Computed values

crystal, space group, case, theory, remark, result
Mg2Cd2S3Se, R3m, -, r²SCAN, -, average volume per atom 25 Å³ per atom
tetragonal Pt2CoAl, P4/mmm, -, r²SCAN, -, E_form -0.6 eV/atom
tetragonal YNiGe, P4/nmm, -, LDA, doubtful: it includes the strain energy of another functional's geometry, E_form -0.8 eV/atom
tetragonal Ga2At3, I4_1/amd, +1.5% biaxial strain in the (110) plane, r²SCAN, -, lowest zone-center optical phonon frequency (negative if imaginary) -49.01 cm-1
orthorhombic InGaAl2P4, Amm2, -, HSEsol, -, average volume per atom 21 Å³ per atom
tetragonal K3Au2Br, P4/mmm, -, r²SCAN, -, average volume per atom 31 Å³ per atom
MgZn3Se4, P-43m, -, WC, -, calculated minimum direct band gap 1.567 eV
tetragonal Pd2Ge, P4/nmm, -, HSE, -, average volume per atom 15 Å³ per atom
Ba3Al2MoO9, P-3m1, at 6 GPa, HSE, -, average volume per atom 12 Å³ per atom
monoclinic CsKC8N6, Cm, -, SCAN, doubtful: it includes the strain energy of another functional's geometry, mixing enthalpy with respect to P-1 KC4N3 and P-1 CsC4N3 2.703 meV atom⁻¹
orthorhombic LaIrPt, Imma, -, GGA-PBEsol, -, length of lattice vector a 5.402 Å; unit cell dimension b 5.451 Å; c lattice constant 7.701 Å; D_calc 15.41 g/cm^3; avg. NN distance rNN 2.866 Å
rhombohedral Ti3S3Se2Te, R3, at 0.5 GPa, rVV10, -, lowest zone-center optical phonon frequency (negative if imaginary) 95.86 cm-1